Compound & Case & Method & Remark & Intrinsic-atomic-orbital (IAO) charge of N (ground state) [e] \\
\hline
amorphous Al2O3 on amorphous In3GaZn2O8 & added N atom (bonded to 1 O at 1.54 Å and 3 Al at 1.87 to 2.01 Å; 5.2 Å into the amorphous Al2O3 from the interface) at an O vacancy with added N (charge +1; 5.2 Å into the amorphous Al2O3 from the interface) in a stack & hybrid DFT (HSE06) & one small model of the interface; includes a wider rearrangement of the stack & -0.64 \\